Computed values

lone nickel atom on a free-standing one-layer h-BN membrane with a 21.8° pentagon/heptagon tilt grain boundary of the B-B bonded type was studied in HSE06+rVV10 on r²SCAN+rVV10 geometries (remark: not checked against measurements), where its energy barrier for penetration through the sheet from above, measured from the landing site equals 1.60 eV and its permeation barrier through the sheet from the lower side, relative to the adsorption site where the atom lands equals 1.31 eV.
Within RPBE on r²SCAN+rVV10 geometries, one Sc atom on a perfect, vacancy-free 1H-MoTe2 ML sheet (freestanding) (remark: not checked against measurements; a trap on the path costs more to leave; assumes that the spin changes freely) is found to have an activation energy for penetration of the sheet from the site where it lands of 0.75 eV.
single K atom on freestanding 1T-ZrS2 monolayer with one S vacancy in the top S layer was studied in HSE06+rVV10 on r²SCAN+rVV10 geometries (remark: not checked against measurements), where its energy barrier for penetration through the sheet from above, measured from the landing site equals 3.62 eV, its permeation barrier through the sheet from the lower side, relative to the adsorption site where the atom lands equals 3.82 eV and its ΔE‡ for passage through the sheet from the most stable site equals 3.86 eV.
Within rev-vdW-DF2 on r²SCAN+rVV10 geometries, one Al atom on free-standing pristine monolayer 1T-HfSe2 (remark: not checked against measurements; may not be converged) is found to have an activation energy for penetration of the sheet from the site where it lands of 2.53 eV.
one Co atom on free-standing pristine monolayer 1H-WSe2, at 4% biaxial tension was studied in RPBE on r²SCAN+rVV10 geometries (remark: not checked against measurements; a trap on the path costs more to leave), where its activation energy for penetration of the sheet from the site where it lands equals 0.42 eV.
Within r²SCAN+rVV10, one Si atom on free-standing graphene with a six-atom hole (one ring) whose 6 rim atoms are replaced by N (remark: r2SCAN+rVV10 missed the one such barrier measured; the atom falls into the opening, which then holds it) is found to have a barrier to cross the sheet from the site where it first adsorbs of 0.00 eV.
Co single atom on pristine 1T-phase HfS2 monolayer, free-standing was studied in rev-vdW-DF2 on r²SCAN+rVV10 geometries (remark: not checked against measurements), where its activation energy for penetration of the sheet from the site where it lands equals 2.24 eV.
Within rev-vdW-DF2 on r²SCAN+rVV10 geometries, one Na atom on free-standing pristine graphene (remark: not checked against measurements) is found to have an activation energy for penetration of the sheet from the site where it lands of 12.62 eV.